{"compound": "Cd3Hg2ZnTe6", "space_group": "P1", "system": "phosphorus substitutional on tellurium (site 6 of 6), site fraction 1/18", "method": "MACE-MPA-0 (machine-learned potential)", "substitution energy [eV]": 0.89}
{"compound": "baddeleyite TiO2", "system": "magnesium substitutional on titanium, site fraction 1/8", "method": "MACE-MPA-0+D3(BJ) (machine-learned potential)", "substitution energy [eV]": 4.52}
{"compound": "BaBiO3", "space_group": "P-1", "system": "Sb substituting for Bi (site 2 of 2), 1 in 6", "method": "PET-OMAD-S (machine-learned potential)", "substitution energy [eV]": -2.00}
{"compound": "Mn2CoO6", "system": "Fe substituting for Mn in a sheet, 1 in 8", "method": "r²SCAN", "substitution energy [eV]": 1.93}
{"compound": "hexagonal WSi2", "system": "copper substitutional on silicon, site fraction 1/18", "method": "r²SCAN", "substitution energy [eV]": 0.01}
{"compound": "tetragonal SrHfO3", "space_group": "I4/mcm", "system": "magnesium substitutional on hafnium, site fraction 1/8", "method": "r²SCAN", "substitution energy [eV]": 8.39}
{"compound": "ordered Sn0.1875Si0.3125Ge0.5", "space_group": "I-4", "system": "indium substitutional on silicon (site 2 of 3), site fraction 1/10", "method": "r²SCAN", "substitution energy [eV]": 0.41}
{"compound": "D03 Fe3Si", "system": "vanadium substitutional on silicon, site fraction 1/8", "method": "r²SCAN", "remark": "doubtful", "substitution energy [eV]": 0.40}
{"compound": "Sc3SiC", "space_group": "Pm-3m", "system": "Ge substituting for Si, 1 in 7", "method": "PBEsol", "substitution energy [eV]": -0.31}
{"compound": "ordered RuCl2.5I0.5", "space_group": "Amm2", "system": "manganese substitutional on ruthenium, site fraction 1/8", "method": "r2SCAN+rVV10", "substitution energy [eV]": -2.24}
{"compound": "ZrTaIr2Si2", "space_group": "P21/m", "system": "niobium substitutional on tantalum, site fraction 1/4", "method": "HSE06", "remark": "doubtful: it includes the strain energy of another functional's geometry", "substitution energy [eV]": -0.16}
{"compound": "CuCd2GaS4", "space_group": "Cm", "system": "tin substitutional on gallium, site fraction 1/4", "method": "PBEsol", "substitution energy [eV]": 1.13}
{"compound": "TaNiSi", "space_group": "R-3m", "system": "aluminum substitutional on silicon, site fraction 1/8", "method": "r²SCAN", "substitution energy [eV]": 0.15}
{"compound": "WAl12", "space_group": "Im-3", "system": "Si substituting for Al, 1 in 24", "method": "HSE06", "remark": "doubtful", "substitution energy [eV]": 0.22}
{"compound": "ScNiGa4", "space_group": "P21/m", "system": "Pb substituting for Ga (2-fold site), 1 in 16", "method": "GAM", "remark": "doubtful: it includes the strain energy of another functional's geometry", "substitution energy [eV]": 1.64}
{"compound": "In2Al4N5As", "space_group": "P3m1", "system": "gallium substitutional on indium (site 1 of 2), site fraction 1/6", "method": "optB86b-vdW", "remark": "doubtful: it includes the strain energy of another functional's geometry", "substitution energy [eV]": -1.40}
{"compound": "zeta′-Au5Sn", "system": "rhenium substitutional on gold (next to 10 Au and 2 Sn), site fraction 1/20", "method": "LDA", "remark": "doubtful: it includes the strain energy of another functional's geometry", "substitution energy [eV]": 2.35}
{"compound": "Y4ScSe4", "space_group": "I4/m", "system": "lutetium substitutional on yttrium, site fraction 1/16", "method": "HSE06", "substitution energy [eV]": 0.42}
{"compound": "TiRhCo2", "space_group": "P4/mmm", "system": "iridium substitutional on rhodium, site fraction 1/8", "method": "PBEsol", "substitution energy [eV]": -0.27}
{"compound": "KBiO2", "space_group": "C2/c", "system": "lead substitutional on bismuth, site fraction 1/8", "method": "optB88-vdW", "remark": "doubtful: it includes the strain energy of another functional's geometry", "substitution energy [eV]": 1.13}
{"compound": "MgLaZnIn", "space_group": "F-43m", "system": "gallium substitutional on zinc, site fraction 1/8", "method": "r2SCAN+D3(BJ)+SOC", "remark": "doubtful: the k-mesh, or the interpolation on it, may be too coarse", "substitution energy [eV]": -0.20}
{"compound": "ZrPdSi", "space_group": "Pnma", "system": "Sc substituting for Zr, 1 in 8", "method": "HSE06", "remark": "doubtful: it includes the strain energy of another functional's geometry", "substitution energy [eV]": 0.21}
{"compound": "Nb3Au2", "space_group": "I4/mmm", "system": "yttrium substitutional on gold, site fraction 1/10", "method": "LDA", "remark": "doubtful: it includes the strain energy of another functional's geometry", "substitution energy [eV]": 0.62}
{"compound": "SnSi6CGe6", "space_group": "Cm", "system": "bismuth substitutional on germanium (site 6 of 6), site fraction 1/18", "method": "r²SCAN", "substitution energy [eV]": 1.32}
{"compound": "Li2ZnGeS4", "space_group": "Pc", "system": "indium substitutional on germanium, site fraction 1/4", "method": "HSE06", "remark": "doubtful: it includes the strain energy of another functional's geometry", "substitution energy [eV]": 1.64}
{"compound": "CrIrGa2", "space_group": "Fm-3m", "system": "rhodium substitutional on iridium, site fraction 1/8", "method": "PBEsol", "substitution energy [eV]": -0.33}
{"compound": "TaMn2B4", "space_group": "Immm", "system": "Ga substituting for B (3-fold site), 1 in 20", "method": "r²SCAN", "remark": "doubtful", "substitution energy [eV]": 4.16}
{"compound": "InBi", "space_group": "P4/nmm", "system": "Al substituting for In, 1 in 16", "method": "HSE06", "remark": "doubtful: it includes the strain energy of another functional's geometry", "substitution energy [eV]": 0.32}
{"compound": "wurtzite-stannite Cu2HgSiSe4", "system": "antimony substitutional on mercury, site fraction 1/4", "method": "PBEsol", "substitution energy [eV]": 1.40}
{"compound": "CaPb4S5", "space_group": "I4/m", "system": "aluminum substitutional on lead, site fraction 1/12", "method": "PBEsol", "substitution energy [eV]": 0.17}
{"compound": "Sc3Cu2Ga3", "space_group": "Cmcm", "system": "Sn substituting for Ga (10-fold site), 1 in 18", "method": "BEEF-vdW", "remark": "doubtful: it includes the strain energy of another functional's geometry", "substitution energy [eV]": 0.27}
{"compound": "ordered Ga0.25Al0.75Sb", "space_group": "I-42m", "system": "bismuth substitutional on antimony, site fraction 1/20", "method": "PET-OMAD-S (machine-learned potential)", "substitution energy [eV]": 0.47}